According to PBE0@PBE, a two-dimensional crystal of ordered W0.5Mo0.5S2 in #51 (number of layers: 2) has an E_vac − E_CBM of 3.48 eV. According to DFT-PBE, the (10-11) surface of Li2ZrN2 in P-3m1 (7.5 Å film) has an E_vac − E_CBM of 2.41 eV. According to HSE06@PBE, a (110)-oriented surface of diamond (C) (film thickness: 7.5 Å, termination: H) has an E_vac − E_CBM of 0.82 eV. According to DFT-PBE, the (001) gamma-AlH3 surface (thickness t = 8.6 Å) has an E_vac − E_CBM of 3.50 eV.